DFT results

RbGaSiO4 (P63) / MACE-MPA-0 (machine-learned potential) / frequency of the lowest Γ-point optical mode (negative values denote imaginary frequencies) 60.02 cm^-1
monoclinic KO3Cl / DFT (PBEsol) / frequency of the lowest Γ-point optical mode (negative values denote imaginary frequencies) 52.62 cm^-1 / mean clamped-ion dielectric constant 2.313 / long-wavelength index of refraction (isotropic average) 1.521 [lab value: refractive index = 1.409 (monoclinic, at 589 nm, lower of two listed indices)]
In3Ga2P3As2 (R3m) / DFT (PBEsol) / frequency of the lowest Γ-point optical mode (negative values denote imaginary frequencies) 36.56 cm^-1
CuAu-type In0.5Ga0.5P / DFT-LDA / frequency of the lowest Γ-point optical mode (negative values denote imaginary frequencies) 80.50 cm^-1
WS2 (P63/mmc), ε_biax = +3.6% in the (0001) plane, all other strains zero / GFN1-xTB (tight binding) / frequency of the lowest Γ-point optical mode (negative values denote imaginary frequencies) 19.64 cm^-1
KYHf2O6 (Amm2) / MACE-MPA-0 (machine-learned potential) / frequency of the lowest Γ-point optical mode (negative values denote imaginary frequencies) -51.18 cm^-1
KBiO3 (R-3c) / DFT (PBE) (remark: doubtful: the smearing may have much effect on the result) / frequency of the lowest Γ-point optical mode (negative values denote imaginary frequencies) 52.69 cm^-1
cubic SnTe, -1% (001) biaxial strain / DFT (PBEsol) / frequency of the lowest Γ-point optical mode (negative values denote imaginary frequencies) 34.49 cm^-1
K3TaNb2O9 (Cm) / SevenNet-0 (machine-learned potential) / frequency of the lowest Γ-point optical mode (negative values denote imaginary frequencies) 85.98 cm^-1
L12 TiZn3 / MACE-MPA-0 (machine-learned potential) / frequency of the lowest Γ-point optical mode (negative values denote imaginary frequencies) 133.7 cm^-1
hexagonal diamond Sn (P63/mmc) / r2SCAN meta-GGA / frequency of the lowest Γ-point optical mode (negative values denote imaginary frequencies) 31.55 cm^-1
In5GaP6 (P3m1) / GFN1-xTB (tight binding) / frequency of the lowest Γ-point optical mode (negative values denote imaginary frequencies) 31.92 cm^-1